First-principles data

LaAu2 (space group Imma), (110) surface, 7.8 Å film by r2SCAN => mean distance to the nearest neighbour 2.874 Å, distance between the film's outermost nuclei 6.960 Å, shortest distance between two atoms 2.761 Å
InAlBP3 (space group Pmn21), (100) surface, 11.1 Å film by LDA => ionization potential 5.35 eV
Cs3AgF4 (space group Immm), (100) surface, 4.0 Å film by PBEsol => calculated band gap 2.12 eV
Pd3Se4 (space group C2/m) by rev-vdW-DF2 (remark: doubtful: it includes the strain energy of another functional's geometry) => energy of formation -0.28 eV per atom
CdZn5S5Se (space group Cm), neutral S interstitial, 36-atom cell, from the pure elements by PET-MAD-S 1.6 (machine-learned potential) => defect formation energy 1.71 eV
RbBr2Cl (space group Cm) by HSE06 => calculated smallest direct gap 3.601 eV
Co6ZrSi4 (space group P-6m2) by BLYP => density of states within about 0.4 eV of the Fermi level 0.646 states/eV per atom
Nb2Ir6AlSi3 (space group I4mm) by MACE-MPA-0 (machine-learned potential) => shear modulus (Hill average) 102.2 GPa, Young's modulus (Hill average) 272.9 GPa, highest zone-centre vibration of the computed cell 391.4 cm⁻¹, energy of mixing from NbIr3Al2 and NbIr3Si2 in the P4/mmm structure -10.04 meV/atom, Poisson's ratio (Hill average) 0.335, longitudinal speed of sound in a polycrystal 5.380 km/s
Ba4Ga2O (space group P21/m), neutral Ga interstitial, 28-atom cell, from the pure elements by PET-OMAD-S (machine-learned potential) => defect formation energy -0.77 eV
φ-Mn3Al10, Fe(Mn), 1/6 substitution by r2SCAN+rVV10 => substitution energy 0.02 eV
TaW5Mo4 (space group P4/mmm) by r2SCAN+SOC => density of states within about 0.4 eV of the Fermi level 0.457 states/eV per atom
MnSe2O5 (space group C2/c), (001) surface, 5.1 Å film by HISS => calculated band gap 4.98 eV
Ca2Pd6Sn (space group P-3m1), (0001) slab, 11.9 Å slab by PET-MAD-S 1.6 (machine-learned potential) => surface energy 1.07 J/m²
hexagonal CdTe, (10-10) slab, 7.9 Å slab by r2SCAN+rVV10 => ionization potential 5.57 eV [experimental value: CdTe (F-43m): ionisation energy = 5.9 eV (photoemission threshold)]
Nb2NiPt (space group C2/m) by PET-OMat-S (machine-learned potential) => elastic Debye temperature 262.5 K
Ru2RhAl3 (space group P-3m1), (10-10) slab, 18.2 Å slab by HSE06 => work function 4.44 eV
ordered Cs0.5Rb1.5CuAs (space group Pm), Sn(As) (9-fold site), 25% Sn doping by PBEsol => net spin moment of the cell 1 μB, largest spin moment on one atom 0.128 μB
HfMoGe (space group P31m), Hf(Mo)[0], 27-atom simulation cell, with respect to the elemental phases by HSE06 (remark: doubtful: it includes the strain energy of another functional's geometry) => defect formation energy -0.28 eV
NiAlGe (space group F-43m), (110) slab, 5.9 Å slab by HSE06 => work function 4.63 eV
ordered Cs0.5Rb0.5KPdTe2 (space group C2) by HSE06 => hole mass (harmonic mean over directions) 0.515 m_e
V2NiCu (space group P4/mmm) by r2SCAN+rVV10 => density of states within about 0.2 eV of the Fermi level 0.872 states/eV per atom, mean Fermi velocity 3.564 10⁵ m/s
Sc3MnS6 (space group R3), Pb(Sc) (site 1 of 3), 1/9 substitution by r2SCAN => density of states within about 0.4 eV of the Fermi level 0.249 states/eV per atom, spin polarisation near the Fermi level 83.00 %, net spin moment of the cell 11.03 μB, largest spin moment on one atom 4.103 μB
Y2Ni2O7 (space group Fd-3m) by HSE06 => calculated widest gap near the Fermi level 1.686 eV, calculated gap between filled and empty levels 1.686 eV
TiCuAl6 (space group Cmmm), C(i)[0], 32-atom supercell by PBEsol => density of states within about 0.4 eV of the Fermi level 0.416 states/eV per atom
CoPt2Ni2 (space group I4mm), neutral Pt-on-Co antisite, 25-atom cell by EV93 => density of states within about 0.4 eV of the Fermi level 1.223 states/eV per atom, spin polarisation near the Fermi level -53.56 %, net spin moment of the cell 18.05 μB, largest spin moment on one atom 1.903 μB
UCuSb2 (space group P4/nmm), (101) surface, 3.9 Å film by BEEF-vdW => work function 4.50 eV
KRbTiBrCl5 (space group Imm2) by PET-OMat-S (machine-learned potential) => volume 30.0 Å³ per atom
Rh2Co5RuNi4 (space group Cm) by HSEsol (remark: doubtful: it includes the strain energy of another functional's geometry) => energy of mixing from RhCo3Ni2 and RhRu3Ni2 in the Amm2 structure -28.47 meV/atom
Al7P2As5 (space group I-4m2), P(i)[0], 70-atom supercell by HSE06 => calculated widest gap near the Fermi level 1.137 eV, calculated gap between filled and empty levels 1.137 eV, net spin moment of the cell 1 μB, largest spin moment on one atom 0.284 μB
Zr2Cu3Al (space group Fmmm) by PET-OMat-S (machine-learned potential) => energy of formation -0.25 eV per atom
CaGaAl2, film with its surfaces parallel to the (001) planes, ≈11-Å-thick layer with the outermost Al substituted by Mg, indices in the ordered crystal's lattice basis by r2SCAN => work function 3.21 eV
2H-CuAlO2 (space group P6_3/mmc), Ru(Al), 5.56% Ru doping by PBEsol => net spin moment of the cell 1 μB, largest spin moment on one atom 0.621 μB